{"compound": "PdAl2", "space_group": "Fm-3m", "system": "wavelength: 633, thickness: 10", "method": "PBEsol", "CIELAB a*": -6, "CIE b*": 54, "chroma √(a*² + b*²)": 54, "solar-weighted absorptance of a planar surface [%]": 20, "visible light transmittance of a film 10 nm thick [%]": 64, "width of the hyperbolic energy window [eV]": 0.00}
{"compound": "Li4ZnSi2", "space_group": "R-3m", "system": "wavelength: 633, thickness: 10", "method": "r2SCAN+rVV10", "CIELAB a*": -1, "CIE b*": -10, "chroma √(a*² + b*²)": 10, "solar-weighted absorptance of a planar surface [%]": 60, "visible light transmittance of a film 10 nm thick [%]": 41, "width of the hyperbolic energy window [eV]": 0.50}
{"compound": "Rb2AuTl", "space_group": "Fm-3m", "system": "wavelength: 633, thickness: 10", "method": "PBEsol", "CIELAB a*": 66, "CIE b*": 3, "chroma √(a*² + b*²)": 66, "solar-weighted absorptance of a planar surface [%]": 34, "visible light transmittance of a film 10 nm thick [%]": 91, "width of the hyperbolic energy window [eV]": 0.00}
{"compound": "Sc3AlN", "space_group": "Pm-3m", "system": "wavelength: 555, thickness: 200", "method": "PBEsol", "CIELAB a*": -3, "CIE b*": 5, "chroma √(a*² + b*²)": 6, "solar-weighted absorptance of a planar surface [%]": 51, "visible light transmittance of a film 200 nm thick [%]": 0.0, "width of the hyperbolic energy window [eV]": 0.00}
{"compound": "Ag2Cu2Ga6O9", "space_group": "P2_1/m", "system": "wavelength: 633, thickness: 10", "method": "r²SCAN", "CIELAB a*": 25, "CIE b*": 36, "chroma √(a*² + b*²)": 44, "solar-weighted absorptance of a planar surface [%]": 47, "visible light transmittance of a film 10 nm thick [%]": 83, "width of the hyperbolic energy window [eV]": 0.57}
{"compound": "Cs7AuC58", "space_group": "P2/m", "system": "wavelength: 633, thickness: 10", "method": "PBEsol", "CIELAB a*": 8, "CIE b*": -11, "chroma √(a*² + b*²)": 13, "solar-weighted absorptance of a planar surface [%]": 62, "visible light transmittance of a film 10 nm thick [%]": 88, "width of the hyperbolic energy window [eV]": 1.19}
{"compound": "SrBi", "space_group": "Pm-3m", "system": "wavelength: 633, thickness: 10", "method": "r²SCAN", "CIELAB a*": 8, "CIE b*": 46, "chroma √(a*² + b*²)": 47, "solar-weighted absorptance of a planar surface [%]": 34, "light transmittance τv for a 10-nm-thick layer [%]": 74, "width of the hyperbolic energy window [eV]": 0.00}